monoclinic HfO₂, nickel incorporated on the hafnium sublattice (Ni_{Hf}), μ_tot(q = 0) = 2 μB, μ_tot(q = -1) = 1 μB / HSE06 hybrid DFT (remark: the spin is unsure; from an extrapolated curve; such barriers missed their lab check, and real ones can be far lower) / Marcus capture barrier (electron capture at charge 0) 2.38 eV